First-principles data

optB88-vdW//rev-vdW-DF2 run on AlF3(ads) on Ir(111) (remark: the same calculation in rev-vdW-DF2 missed its lab check) finished: adsorption energy (negative if bound) = -1.27 eV, formation energy (against Al(s), HF(g) and H2(g)) = -5.34 eV
optB88-vdW//rev-vdW-DF2 run on Ru(C6H6)(chd) adsorbed on Ru(0001) precovered with 1.3 C6H6 per nm², 1.59 nm² cell, chd: 1,3-cyclohexadiene (remark: the same calculation in rev-vdW-DF2 missed its lab check on clean surfaces) finished: adsorption energy (negative if bound) = -1.22 eV, change in adsorption energy from the clean surface (positive if weaker) = 0.43 eV
rev-vdW-DF2 run on CH3C(CH2)CH3(ads) on Mo(110) (remark: this method missed its lab check) finished: adsorption energy (negative if bound) = -1.60 eV, formation energy (against CH4(g) and H2(g)) = 1.70 eV
rev-vdW-DF2//r2SCAN+rVV10 run on atomic Br adsorbed on hydroxylated monoclinic HfO2(-111), with 2.3 terminal OH and 2.3 bridging OH per nm², coverage 0.76 per nm² (remark: not checked against measurements) finished: adsorption energy (negative if bound) = -1.01 eV, adsorption energy (against half a free Br2 molecule) = 0.23 eV
HSE06-D3//r2SCAN+rVV10 run on HfCl4/a-SiO2 with 4.1 surface OH groups per nm², coverage 0.69 per nm², intact (remark: the same calculation in r2SCAN+rVV10 missed its lab check; distant slab atoms move, so it may depend on the cell's size; one small patch, and a learned potential made the glass; the surface is metastable, as it has a lower form) finished: adsorption energy (negative if bound) = -1.36 eV
r2SCAN+rVV10 run on SiH3(NMe2) adsorbed on bare β-Mo2N(001), coverage 0.69 per nm², intact (remark: this method missed its lab check; partly dissociated, with a bond stretched by over 18%; the surface is metastable, as it has a lower form; at best metastable, as a reacted form is lower in r2SCAN+rVV10) finished: adsorption energy (negative if bound) = -3.52 eV
RPBE-D3//r2SCAN+rVV10 run on O adatom on Cl-terminated Ge(100)(2×1), both atoms of each dimer bearing one Cl, coverage 0.78 per nm² (remark: not checked against measurements; a bond of the surface opens) finished: adsorption energy (negative if bound) = -5.08 eV, adsorption energy (against half a free O2 molecule) = -2.19 eV
RPBE-D3//r2SCAN+rVV10 run on MoO2Cl2 adsorbed on Si(100)-(2×1), with one OH and one H on each dimer, and every OH on the same side of the row, coverage 0.85 per nm², intact (remark: not checked against measurements; at best metastable, as a reacted form is lower in r2SCAN+rVV10) finished: adsorption energy (negative if bound) = -0.72 eV
ωB97M-V//r2SCAN+rVV10 run on EtOH adsorbed on bare wurtzite ZnO(10-10), coverage 0.75 per nm², intact finished: adsorption energy (negative if bound) = -1.53 eV
RPBE-D3//r2SCAN+rVV10 run on CH2 on clean monoclinic ZrO2(-111), coverage 0.75 per nm², intact (remark: not checked against measurements) finished: adsorption energy (negative if bound) = -2.92 eV
rev-vdW-DF2//r2SCAN+rVV10 run on InMe3 adsorbed on amorphous Al2O3 with 7.2 F per nm², coverage 0.90 per nm², intact (remark: not checked against measurements; one small patch, and a learned potential made the glass; the surface is metastable, as it has a lower form; at best metastable, as a reacted form is lower in r2SCAN+rVV10; a bond of the surface opens) finished: adsorption energy (negative if bound) = -0.85 eV
rev-vdW-DF2 run on Al(N(CH3)2)Cl2 adsorbate on RuAl(100) with Al termination (remark: this method missed its lab check) finished: adsorption energy (negative if bound) = -2.90 eV, formation energy (against Al(s), CH4(g), NH3(g), HCl(g) and H2(g)) = -3.44 eV
ωB97M-V//r2SCAN+rVV10 run on Mo(NMe2)4 adsorbed on amorphous Si2N2O with 1.7 NH2, 3.4 OH and 3.4 NH per nm², coverage 0.85 per nm², intact (remark: not checked against measurements; one small patch, and a learned potential made the glass; the surface is metastable, as it has a lower form) finished: adsorption energy (negative if bound) = -0.91 eV
r2SCAN+rVV10//rev-vdW-DF2 run on SiI3OC(CH3)(CHC(CH3)(O)) adsorbate on the Co/Si-terminated (110) surface of CoSi2 (remark: the same calculation in rev-vdW-DF2 missed its lab check; a lower, chelated state may have been missed) finished: adsorption energy (negative if bound) = -2.60 eV, formation energy (against CH4(g), H2O(g), SiH4(g), HI(g) and H2(g)) = 0.90 eV
rev-vdW-DF2//r2SCAN+rVV10 run on SiMe2(NMe2)2 adsorbed on hydroxylated rutile SnO2(110), with 4.7 terminal OH and 4.7 bridging OH per nm², coverage 0.78 per nm², intact (remark: not checked against measurements; depends on the slab's thickness) finished: adsorption energy (negative if bound) = -0.72 eV
HSE06-D3//r2SCAN+rVV10 run on BF3 on suspended monolayer hexagonal BN, coverage 0.74 per nm², intact (remark: not checked against measurements) finished: adsorption energy (negative if bound) = -0.19 eV
RPBE//rev-vdW-DF2 run on adsorbed CH3NC(CH3)NCH2 on the Ru/Si-terminated (110) surface of CsCl-type RuSi (remark: the same calculation in rev-vdW-DF2 missed its lab check) finished: adsorption energy (negative if bound) = -1.00 eV, formation energy (against CH4(g), NH3(g) and H2(g)) = 5.78 eV
HSE06-D3//r2SCAN+rVV10 run on PH3 on GaN(0001) with 75% of top Ga sites capped by OH and 25% by H2O, coverage 0.95 per nm², intact (remark: not checked against measurements; the slab has an unscreened polarization field; the surface is metastable, as it has a lower form) finished: adsorption energy (negative if bound) = -0.34 eV
RPBE//rev-vdW-DF2 run on SiCl2I2 adsorbed on Si-terminated tetragonal WSi2(112) (remark: the same calculation in rev-vdW-DF2 missed its lab check; an adsorbate has partly split) finished: adsorption energy (negative if bound) = -0.47 eV, formation energy (against HCl(g), SiH4(g), HI(g) and H2(g)) = -2.96 eV
RPBE-D3//r2SCAN+rVV10 run on C2H6/β-Si3N4(0001) with 6.0 OH and 6.0 NH per nm², coverage 0.67 per nm², intact (remark: not checked against measurements; the surface is metastable, as it has a lower form) finished: adsorption energy (negative if bound) = -0.25 eV
rev-vdW-DF2//r2SCAN+rVV10 run on Mo(CO)6 on freestanding 1L-MoS2, coverage 0.72 per nm², intact (remark: not checked against measurements) finished: adsorption energy (negative if bound) = -0.33 eV
ωB97M-V//r2SCAN+rVV10 run on SiH4/H:4H-SiC(000-1), with each top-layer C bonded to a single H, coverage 1.02 per nm², intact (remark: not checked against measurements) finished: adsorption energy (negative if bound) = -0.21 eV
r2SCAN+rVV10 run on Ti(NMe2)4 adsorbed on bare anatase TiO2(101), coverage 0.52 per nm², intact (remark: not checked against measurements; partly dissociated, with a bond stretched by over 18%; at best metastable, as a reacted form is lower in r2SCAN+rVV10) finished: adsorption energy (negative if bound) = -2.13 eV
rev-vdW-DF2 run on Si(OEt)4 adsorbed on bare Rh(111), coverage 1.01 per nm², intact (remark: the same calculation in r2SCAN+rVV10 missed its lab check) finished: adsorption energy (negative if bound) = -1.40 eV